DFT (r2SCAN) predicts that TcRu$_{3}$O (P$\bar{3}$m1, trigonal) has a density of 10.69 g/cm³, an energy above competing phases of 51 meV/atom, a cohesive energy of 6.08 eV/atom and a states at Fermi level of 0.53 per eV per atom.
DFT (r2SCAN) gives BaZrN2 (P4/nmm) a density of 5.83 g/cm³, an energy above competing phases of -136 meV/atom and a cohesive energy of 5.86 eV/atom.
optB86b-vdW gives bismuth(III) telluride (Bi$_{2}$Te$_{3}$) (Pnma, orthorhombic) a density of 7.71 g/cm³ and an energy above competing phases of 51 meV/atom. Experimentally, Bi2Te3 (hexagonal, R-3m) has a density of 7.859 g/cm³ (298 K).
r2SCAN+rVV10 predicts that NaHTeOF6 (P1) has a density of 3.34 g/cm³, an energy above competing phases of 29 meV/atom and a cohesive energy of 3.53 eV/atom.
DFT (r2SCAN) gives Ce$_{3}$Y$_{5}$O$_{13}$ (R$\bar{3}$, rhombohedral) a density of 5.70 g/cm³, an energy above competing phases of 44 meV/atom and a cohesive energy of 7.08 eV/atom.
DFT (r2SCAN) predicts that TaPd$_{12}$Tl$_{3}$ (P4/mmm, tetragonal) has a density of 13.24 g/cm³, an energy above competing phases of 4 meV/atom, a cohesive energy of 4.29 eV/atom and a states at Fermi level of 0.32 per eV per atom.
DFT (r2SCAN) gives Zr5Ir3Au7 (I4mm) a density of 14.71 g/cm³, an energy above competing phases of 50 meV/atom, a cohesive energy of 5.59 eV/atom and a states at Fermi level of 0.50 per eV per atom.
DFT (r2SCAN) predicts that Mg$_{4}$Ag$_{11}$Be (Cmcm, orthorhombic) has a density of 7.89 g/cm³, an energy above competing phases of 59 meV/atom, a cohesive energy of 2.71 eV/atom and a states at Fermi level of 0.27 per eV per atom.
r2SCAN+U gives BaV$_{15}$F$_{48}$ (P$\bar{1}$, triclinic) a density of 3.64 g/cm³ and an energy above competing phases of 36 meV/atom.
DFT (r2SCAN) predicts that Ni8N (Pmma) has a density of 8.69 g/cm³, an energy above competing phases of 70 meV/atom, a cohesive energy of 4.60 eV/atom and a states at Fermi level of 1.09 per eV per atom.
HSE06+D3 gives NiInSb$_{2}$ (I$\bar{4}$2d, tetragonal) a density of 6.96 g/cm³ and an energy above competing phases of 372 meV/atom.
DFT (r2SCAN) predicts that CsHf4O7N (Cm) has a density of 8.48 g/cm³, an energy above competing phases of 13 meV/atom and a cohesive energy of 7.19 eV/atom.
r2SCAN+rVV10 gives chalcopyrite CuBTe$_{2}$ a density of 6.40 g/cm³ and a cohesive energy of 3.76 eV/atom.
DFT (r2SCAN) predicts that W$_{5}$Si$_{6}$ (I4/mmm, tetragonal) has a density of 11.84 g/cm³, an energy above competing phases of 14 meV/atom, a cohesive energy of 6.41 eV/atom and a states at Fermi level of 0.24 per eV per atom.
DFT (r2SCAN) predicts that Tm$_{2}$Re$_{3}$Si$_{4}$ (P2$_{1}$/c, monoclinic) has a density of 11.81 g/cm³, an energy above competing phases of -9 meV/atom and a states at Fermi level of 0.40 per eV per atom.
DFT (r2SCAN) gives Ra$_{4}$ThO$_{6}$ (R$\bar{3}$c, rhombohedral) a density of 8.65 g/cm³, an energy above competing phases of 51 meV/atom and a cohesive energy of 5.57 eV/atom.